Within DFT-PBEsol, a neutral vacancy on the mercury sublattice (VHg) in HgBa$_{2}$CuO$_{4}$ [P4/mmm] (32-atom cell) is found to have a mean outward NN displacement Δr around the defect of 0.638 angstrom and a max. displacement of host atoms of 0.638 angstrom.